Simulation summary

When the gas-phase reaction SbMe2I → SbMe2 + I is calculated with ωB97M(2)//PBE0-D3(BJ), the BDE_298 is 235.0 kJ mol⁻¹.
When the gas-phase reaction CuBr2 → CuBr + Br is calculated with PBE0-D3(BJ), the BDE_298 is 221.3 kJ mol⁻¹ and the ΔrS(298 K, 1 bar) is 121 J/(mol K).
We ran PBE0-D3(BJ) on the gas-phase reaction ReCp(CO)2(OH2) → ReCp(CO)(OH2) + CO (remark: not checked against measurements) and found that its BDE_298 is 280.4 kJ mol⁻¹ and its ΔrS(298 K, 1 bar) is 166 J/(mol K).
When the gas-phase reaction Pd(EtCp)2 → Pd(EtCp) + EtCp is calculated with ωB97M-V//PBE0-D3(BJ) (remark: not checked against measurements; a ground state's spin is unsure), the BDE_298 is 233.1 kJ mol⁻¹, the Gibbs free energy of reaction at 298 K and 1 bar is 173 kJ mol⁻¹, the Gibbs free energy of reaction at 500 K and 1 bar is 131 kJ mol⁻¹ and the Gibbs free energy of reaction at 700 K and 1 bar is 89 kJ mol⁻¹.
We ran ωB97M-V//PBE0-D3(BJ) on the gas-phase reaction BMe2(Me-amd) → BMe2 + Me-amd (Me-amd: N,N'-dimethylacetamidinato) (remark: not checked against measurements) and found that its BDE_298 is 501.6 kJ mol⁻¹, its Gibbs free energy of reaction at 298 K and 1 bar is 442 kJ mol⁻¹, its Gibbs free energy of reaction at 500 K and 1 bar is 401 kJ mol⁻¹ and its Gibbs free energy of reaction at 700 K and 1 bar is 360 kJ mol⁻¹.
When the gas-phase reaction Ti(MeCp)Me3 → Ti(MeCp)Me2 + Me is calculated with r2SCAN-D4//PBE0-D3(BJ), the BDE_298 is 237.1 kJ mol⁻¹.
When the gas-phase reaction Si(OH)(OMe)3 → Si(OH)(OMe)2 + OMe is calculated with PBE0-D3(BJ) (remark: not checked against measurements), the BDE_298 is 486.0 kJ mol⁻¹ and the ΔrS(298 K, 1 bar) is 182 J/(mol K).
We ran CCSD(T)//PBE0-D3(BJ) on the gas-phase reaction YCp2Cl → YCp2 + Cl (remark: not checked against measurements; the program warned about an electronic state) and found that its BDE_298 is 533.0 kJ mol⁻¹.
We ran PBE0-D3(BJ) on the gas-phase reaction AlH3(py) → AlH3 + pyridine (py: pyridine) (remark: this method missed its lab check) and found that its BDE_298 is 128.9 kJ mol⁻¹ and its ΔrS(298 K, 1 bar) is 125 J/(mol K).
When the gas-phase reaction Li(triaz) → Li + triaz (triaz: 1,3-diisopropyltriazenido) is calculated with ωB97M-V//PBE0-D3(BJ) (remark: not checked against measurements; unsure, as CCSD(T) disagrees), the BDE_298 is 373.7 kJ mol⁻¹, the Gibbs free energy of reaction at 298 K and 1 bar is 334 kJ mol⁻¹, the Gibbs free energy of reaction at 500 K and 1 bar is 307 kJ mol⁻¹ and the Gibbs free energy of reaction at 700 K and 1 bar is 280 kJ mol⁻¹.
When the gas-phase reaction LaCp2(iPr) → LaCp2 + iPr is calculated with PBE0-D3(BJ) (remark: not checked against measurements), the BDE_298 is 222.9 kJ mol⁻¹ and the ΔrS(298 K, 1 bar) is 192 J/(mol K).
When the gas-phase reaction YPh3 → YPh2 + Ph is calculated with ωB97M-V//PBE0-D3(BJ) (remark: not checked against measurements), the BDE_298 is 343.9 kJ mol⁻¹, the Gibbs free energy of reaction at 298 K and 1 bar is 291 kJ mol⁻¹, the Gibbs free energy of reaction at 500 K and 1 bar is 252 kJ mol⁻¹ and the Gibbs free energy of reaction at 700 K and 1 bar is 214 kJ mol⁻¹.
We ran ωB97M-V//PBE0-D3(BJ) on the gas-phase reaction SiF3(NSi2H6) → SiF3 + NSi2H6 (NSi2H6: disilylamido) (remark: not checked against measurements) and found that its BDE_298 is 524.0 kJ mol⁻¹, its Gibbs free energy of reaction at 298 K and 1 bar is 466 kJ mol⁻¹, its Gibbs free energy of reaction at 500 K and 1 bar is 427 kJ mol⁻¹ and its Gibbs free energy of reaction at 700 K and 1 bar is 389 kJ mol⁻¹.
When the gas-phase reaction NbCl4(NHtBu) → NbCl4 + NHtBu is calculated with CCSD(T)//PBE0-D3(BJ) (remark: not checked against measurements), the BDE_298 is 267.6 kJ mol⁻¹.
When the gas-phase reaction GaPh3 → GaPh2 + Ph is calculated with PBE0-D3(BJ) (remark: not checked against measurements), the BDE_298 is 358.1 kJ mol⁻¹ and the ΔrS(298 K, 1 bar) is 207 J/(mol K).
We ran ωB97M(2)//PBE0-D3(BJ) on the gas-phase reaction Sr(nacnac)2 → Sr(nacnac) + nacnac (nacnac: N,N'-dimethyl-2,4-pentanediiminato) (remark: not checked against measurements) and found that its BDE_298 is 385.0 kJ mol⁻¹.
When the gas-phase reaction AsCl2(NiPr2) → AsCl2 + NiPr2 is calculated with PBE0-D3(BJ) (remark: not checked against measurements), the BDE_298 is 236.3 kJ mol⁻¹ and the ΔrS(298 K, 1 bar) is 196 J/(mol K).
When the gas-phase reaction AsMe2(nPr) → AsMe2 + nPr is calculated with PBE0-D3(BJ), the BDE_298 is 253.9 kJ mol⁻¹ and the ΔrS(298 K, 1 bar) is 188 J/(mol K).
When the gas-phase reaction YCl2(hmds) → YCl2 + hmds (hmds: bis(trimethylsilyl)amido) is calculated with r2SCAN-D4//PBE0-D3(BJ) (remark: not checked against measurements), the BDE_298 is 480.8 kJ mol⁻¹.
We ran ωB97M(2)//PBE0-D3(BJ) on the gas-phase reaction LiH → Li + H (remark: not checked against measurements) and found that its BDE_298 is 234.2 kJ mol⁻¹.
When the gas-phase reaction Al(NHtBu)3 → Al(NHtBu)2 + NHtBu is calculated with ωB97M(2)//PBE0-D3(BJ) (remark: not checked against measurements), the BDE_298 is 414.4 kJ mol⁻¹.
When the gas-phase reaction BiMe2(NHMe) → BiMe2 + NHMe is calculated with ωB97M-V//PBE0-D3(BJ) (remark: not checked against measurements), the BDE_298 is 201.2 kJ mol⁻¹, the Gibbs free energy of reaction at 298 K and 1 bar is 151 kJ mol⁻¹, the Gibbs free energy of reaction at 500 K and 1 bar is 116 kJ mol⁻¹ and the Gibbs free energy of reaction at 700 K and 1 bar is 81 kJ mol⁻¹.
When the gas-phase reaction Mo(CO)5(N2) → Mo(CO)5 + N2 is calculated with r2SCAN-D4//PBE0-D3(BJ) (remark: this method missed its lab check), the BDE_298 is 90.7 kJ mol⁻¹.
We ran r2SCAN-D4//PBE0-D3(BJ) on the gas-phase reaction Ru(dmbd)(CO)3 → Ru(CO)3 + dmbd (dmbd: 2,3-dimethylbutadiene) (remark: not checked against measurements) and found that its BDE_298 is 276.3 kJ mol⁻¹.